Computed values

Calculations on AgY8Ge5 (I-4, #82) with r²SCAN yield an Y 4d projected DOS at the Fermi level (states/eV per Y atom) of 0.70, an Ag 4d projected DOS at the Fermi level (states/eV per Ag atom) of 0.028, a Ge 4s projected DOS at the Fermi level (states/eV per Ge atom) of 0.010 and a Ge 4p projected DOS at the Fermi level (states/eV per Ge atom) of 0.11. Calculations on IrNa4O5 (I4, #79) with HSE06 yield a calculated minimum direct energy gap of 2.08 eV.